Calculated properties

According to DFT (r2SCAN), Sb migration by the interstitial mechanism in rutile GeO2 (P42/mnm) (path: the lowest for long-range travel, charge +3) (remark: a rival form or path lies close; it may have changed its form; not checked against measurements) has a diffusion barrier at +2% equibiaxial strain in the (001) plane of 2.238 eV.